First-principles data

When NaLiGa$_{2}$S$_{4}$ (I-4, tetragonal) is calculated with r2SCAN+D3(BJ), the theoretical E$_{g}$ is 3.46 eV. We ran GGA-PBEsol on IrIn$_{2}$ (I4/mcm, tetragonal) and found that its lowest zone-centre optic mode frequency (negative when imaginary) is 64.74 cm-1. When W$_{2}$P (I4/mcm, tetragonal) is calculated with HSE06 hybrid DFT, the formation energy per atom is -0.03 eV per atom. When C40 chromium disilicide (P6$_{2}$22, hexagonal) is calculated with r2SCAN+rVV10 (remark: doubtful: it includes the strain energy of another functional's geometry), the formation energy per atom is -0.28 eV per atom. Measurements on it find a formation enthalpy of -23 kcal/mol, or -0.332 eV/atom (298 K). We ran M08-HX on AlSi$_{3}$C$_{3}$N (Pm, monoclinic) (with the lattice vectors of GaSi$_{3}$C$_{3}$N) and found that its theoretical minimum direct band gap is 6.772 eV. We ran GGA-PBEsol on Ti$_{2}$PtAu (P4/mmm, tetragonal) (remark: without LO-TO splitting) and found that its ω$_{max}$(Γ) is 285 cm-1. When L12 Fe$_{3}$Ga (Pm-3m, cubic) (under biaxial strain of -2% in the (001) plane) is calculated with HSE06 hybrid DFT, the net spin moment is 2.11 μB per atom. When L12 TaRh$_{3}$ (uniaxial strain ε = -3.6% along [110]) is calculated with GGA-PBEsol, the near-Fermi-level density of states (DOS, window half-width ≈ 0.2 eV) is 0.523 states/eV per atom, the mean magnitude of the group velocity on the Fermi surface is 5.355 10⁵ m/s, the E$_{strain}$ is 30.03 meV per atom and the uniaxial stress (+ tensile, − compressive) is -19.39 GPa. When LaPdGeC (P4/nmm, tetragonal) is calculated with HSE06 hybrid DFT, the theoretical E$_{g}$ is 0.00 eV. When Mg$_{3}$ZnTe$_{4}$ (P-43m, cubic) (biaxially strained by +4.5% in the (111) plane, cell otherwise fixed) is calculated with r2SCAN meta-GGA, the E$_{strain}$ is 35.23 meV per atom and the avg. in-plane stress (+ = tension) is 3.509 GPa. We ran GGA-PBEsol on BaAg$_{2}$Al (R-3m, rhombohedral) and found that its mean ρ$_{0}$ × λ over crystal directions is 14.88 10⁻¹⁶ Ω m², its basal-plane ρλ is 11.26 10⁻¹⁶ Ω m², its ρλ figure of merit for c-axis transport is 41.80 10⁻¹⁶ Ω m², its Poisson's ratio (Hill) is 0.311, its polycrystalline P-wave velocity is 3.455 km s⁻¹ and its polycrystalline transverse sound velocity is 1.808 km s⁻¹. We ran GGA-PBEsol on HfNbMo$_{2}$N$_{4}$ (P2/m, monoclinic) and found that its mean bond length between the Nb site and its 6 nearest neighbours is 2.211 Å. When InGa2AlAs4 (Amm2) is calculated with DFT-LDA (remark: doubtful: it includes the strain energy of another functional's geometry), the In$_{3}$AlAs$_{4}$–Ga$_{3}$AlAs$_{4}$ mixing energy (Amm2 endmembers as reference) is 13.15 meV per atom. We ran rev-vdW-DF2 on K$_{2}$ThSnSe$_{2}$S$_{2}$ (P2/m, monoclinic) and found that its volume is 29.5 A^3/atom. When PbSnSeTe (P2$_{1}$/m, monoclinic) is calculated with PET-MAD-S 1.6 (machine-learned potential), the volume is 31.5 A^3/atom. When Ga$_{5}$P$_{3}$Sb$_{2}$ (R3m, rhombohedral) (biaxially strained by +3% in the (11-20) plane, cell otherwise fixed) is calculated with r2SCAN meta-GGA, the lowest zone-centre optic mode frequency (negative when imaginary) is 42.09 cm-1. We ran SevenNet-l3i5 (machine-learned potential) on SnGeSiO$_{6}$ (P312, trigonal) (under biaxial strain of -3% in the (0001) plane) and found that its volume is 9.6 A^3/atom. We ran r2SCAN+D3(BJ)-ATM on Na3InI3Cl3 (P1) (remark: doubtful) and found that its harmonic average of the effective mass of holes over crystal directions is 1.147 m₀. When Cd$_{4}$SSe$_{3}$ (Cm, monoclinic) is calculated with MACE-MPA-0 (machine-learned potential), the lowest zone-centre optic mode frequency (negative when imaginary) is 34.92 cm-1. When Zr$_{3}$CuAu$_{2}$Ga$_{3}$Sn$_{3}$ (P-1, triclinic) (under biaxial strain of -3% in the (010) plane) is calculated with HISS, the near-Fermi-level density of states (DOS, window half-width ≈ 0.4 eV) is 0.298 states/eV per atom, the E$_{strain}$ is 18.96 meV per atom and the avg. in-plane stress (+ = tension) is -5.536 GPa. When ZrTi$_{2}$Se$_{6}$ (R-3, rhombohedral) is calculated with rVV10, the lowest zone-centre optic mode frequency (negative when imaginary) is 70.27 cm-1. When Zn$_{2}$SSe (R3m, rhombohedral) is calculated with r2SCAN meta-GGA, the volume is 21.1 A^3/atom. We ran GGA-PBEsol on LiTlC (F-43m, cubic) and found that its compression modulus is 82 GPa. When Hg$_{2}$Zn$_{2}$SeS$_{3}$ (C2, monoclinic) is calculated with GGA-PBEsol, the harmonic average of the effective mass of holes over crystal directions is 0.134 m₀, the polycrystalline shear modulus in the Voigt-Reuss-Hill approximation is 23.09 GPa, the E$_{VRH}$ is 62.04 GPa, the max. Γ phonon freq. (computed cell) is 312.3 cm-1, the HgZnS$_{2}$–HgZnSe$_{2}$ mixing energy (I-42d endmembers as reference) is 3.520 meV per atom and the Poisson's ratio (Hill) is 0.343.